At the r2SCAN+rVV10 level, a trigonal La2O3 (01-11)/TiO2 (100) (P4_2/mnm) junction shows an interface separation energy of 1.22 J m⁻², a minimum atom–atom distance between film and substrate of 1.73 angstrom and an interface dipole Δ of -1.62 eV.